crystal, symmetry, method, magnetic moment [μB/atom]
Co₃PtCu₃, R3m, vdW-DF2, 0.67